First-principles data

Crystal & Space group & Case & Theory & Electronic DOS in a window of about ±0.2 eV centered on the Fermi energy [states/eV per atom] & Energy relative to the unstrained structure [meV per atom] & Average in-plane stress (σ$_{xx}$ + σ$_{yy}$)/2 (tensile > 0) [GPa] \\
\hline
V3Cr3Ge2 & R32 & +0.8% biaxial strain in the (0001) plane & DFT-r2SCAN & 0.483 & 1.963 & 3.247 \\